First-principles data

Within r2SCAN+rVV10, a film of orthorhombic NiGe(101) on rhombohedral YOF(0001) (remark: this method failed a lab check: work of separation) is found to have an ideal work of separation of 0.34 J/m².